Calculated properties

We ran r2SCAN+U on trirutile manganese(II) antimonate and found that its Sb quadrupolar coupling magnitude is 49.0 MHz and its highest Sb NQR frequency is 14.5 MHz. When tetragonal Ga1 Na1 Te2 (I4/mcm) is calculated with r2SCAN+rVV10, the Ga quadrupolar coupling magnitude is 3.50 MHz, the highest Ga NQR frequency is 1.75 MHz, the EFG Vzz (Te) is -35.1 ×10²¹ V/m² and the quadrupole asymmetry parameter for tellurium is 0.49. When tetragonal La1 Rh4 Sn3 Sr2 (P-4m2) is calculated with r2SCAN, the La quadrupolar coupling magnitude is 122 MHz and the highest La NQR frequency is 26.1 MHz. When rhombohedral Ac1 H6 Rh1 (R-3m) is calculated with r2SCAN, the H quadrupolar coupling magnitude is 0.072 MHz and the highest H NQR frequency is 0.060 MHz. We ran r2SCAN on rhombohedral F12 In2 O1 Zr3 (R-3m) and found that its O quadrupolar coupling magnitude is 0.081 MHz and its highest O NQR frequency is 0.024 MHz. We ran r2SCAN on monoclinic F6 Ge2 Zn1 (C2/c) and found that its Ge quadrupolar coupling magnitude is 86.8 MHz and its highest Ge NQR frequency is 13.9 MHz. We ran r2SCAN on MgPdZn (Imma) and found that its Pd quadrupolar coupling magnitude is 180 MHz, its highest Pd NQR frequency is 53.8 MHz, its EFG Vzz (Zn) is -7.80 ×10²¹ V/m², its quadrupole asymmetry parameter for zinc is 0.61, its Zn quadrupolar coupling magnitude is 23.0 MHz and its highest Zn NQR frequency is 6.49 MHz. When trigonal Ba2 Sr1 Te3 (P-3m1) is calculated with r2SCAN+rVV10, the Sr quadrupolar coupling magnitude is 5.10 MHz and the highest Sr NQR frequency is 0.850 MHz.